Computed values

We ran r2SCAN+U on Co3B7O13I (space group R3c) and found that its distance to the next valence band of its spin is 0.01 eV.
When FeTi3Sn2(PO4)6 (space group P1) is calculated with r2SCAN+U, the distance to the next valence band of its spin is 1.93 eV and the distance to the valence top of the other spin is 1.53 eV.
We ran r2SCAN+rVV10 on CePI (space group C2/m) and found that its distance to the next valence band of its spin is 0.05 eV.
We ran r2SCAN on MnGa2Se2S2 (space group P1) and found that its distance to the next valence band of its spin is 0.15 eV.
We ran r2SCAN on Rb2NpP2O8 (space group P-3) and found that its distance to the next valence band of its spin is 0.00 eV.
When FeRbF4 (space group Pbcm) is calculated with r2SCAN+U, the distance to the next valence band of its spin is 0.00 eV.
When CoSm2BaO5 (space group Immm) is calculated with r2SCAN+U, the distance to the next valence band of its spin is 0.21 eV.
We ran r2SCAN+U on CaVAs2O8 (space group C2/m) and found that its distance to the next valence band of its spin is 0.40 eV.
We ran r2SCAN on Ru2CaSr3O9 (space group P21/c) and found that its distance to the next valence band of its spin is 0.00 eV.
We ran r2SCAN+U+rVV10 on NiSr2Br6 (space group P21/c) and found that its distance to the next valence band of its spin is 0.07 eV.
We ran r2SCAN+U on CrTiO4H (space group Pmc21) and found that its distance to the next valence band of its spin is 0.23 eV.
We ran r2SCAN+rVV10 on Co(BrO4)2·6H2O (space group P-3m1) and found that its distance to the next valence band of its spin is 0.00 eV and its distance to the valence top of the other spin is 0.96 eV.
When RuGaSbO6 (space group P42nm) is calculated with r2SCAN, the distance to the next valence band of its spin is 0.28 eV.
When SnCrCuSe4 (space group Imma) is calculated with r2SCAN, the distance to the next valence band of its spin is 0.00 eV.
When NpCa2RbBr8 (space group P2/m) is calculated with r2SCAN+rVV10, the distance to the next valence band of its spin is 0.04 eV.
When CaAg2TlCl8 (space group P2/m) is calculated with r2SCAN+rVV10, the distance to the next valence band of its spin is 0.07 eV.
We ran r2SCAN+U on FeOF (space group P21/c) and found that its distance to the next valence band of its spin is 0.14 eV.
We ran r2SCAN+rVV10 on ScMnTlTe3 (space group Cmcm) and found that its distance to the next valence band of its spin is 0.05 eV.
When Pu2LaTl3Se6 (space group C2/m) is calculated with r2SCAN+rVV10, the distance to the next valence band of its spin is 0.00 eV.
When GdFe3B4O12 (space group R32) is calculated with r2SCAN+U, the distance to the next valence band of its spin is 0.17 eV.
We ran r2SCAN on T′-phase CuNd2O4 and found that its distance to the next valence band of its spin is 0.34 eV.
We ran r2SCAN+rVV10 on Y2CeTl3Se6 (space group C2/m) and found that its distance to the next valence band of its spin is 0.48 eV and its distance to the valence top of the other spin is 0.43 eV.
When EuLuF5 (space group C2/c) is calculated with r2SCAN, the distance to the next valence band of its spin is 0.00 eV.
We ran r2SCAN+rVV10 on PuAuKSe3 (space group Cmcm) and found that its distance to the next valence band of its spin is 0.15 eV.
We ran r2SCAN+rVV10 on C16H22N4NiO10S2 (space group P-1) and found that its distance to the next valence band of its spin is 0.25 eV and its distance to the valence top of the other spin is 0.11 eV.
When PuCu2Na2S4 (space group C2/m) is calculated with r2SCAN, the distance to the next valence band of its spin is 0.07 eV.
We ran r2SCAN+U on RaCr2P4O14 (space group P-1) and found that its distance to the next valence band of its spin is 0.02 eV.
We ran r2SCAN on InAgF5 (space group Immm) and found that its distance to the next valence band of its spin is 0.01 eV.
When CrBa2O3F (space group P4/nmm) is calculated with r2SCAN+U, the distance to the next valence band of its spin is 0.00 eV.
We ran r2SCAN+rVV10 on Cs2CuPuI6 (space group C2/m) and found that its distance to the next valence band of its spin is 0.07 eV.
We ran r2SCAN+U on CrBe2Ac3O8 (space group P-3m1) and found that its distance to the next valence band of its spin is 0.01 eV.
We ran r2SCAN+U on Fe3YSr2O8 (space group P4/mmm) and found that its distance to the next valence band of its spin is 1.24 eV.